First-principles data

When Mg on Si's site next to O on N's site in beta-Si3N4 (P63/m) (charge 0, spin 1/2, on the N site with 3 Si at a mean 1.74 Å, about C1 symmetry, nucleus: N with 3 Si at 1.74 to 1.76 Å, 2.79 Å from the atom with the most spin) is calculated with DD-PBE0 on HSE06 geometries, the isotropic ¹⁴N hyperfine coupling a is 6.92 MHz, the axial ¹⁴N hyperfine coupling b (A∥ = a + 2b) is 4.54 MHz, the quadrupole coupling eQVzz/h of ¹⁴N is -1.57 MHz and the net spin on the atom (in its Voronoi cell) is 0.078 electrons.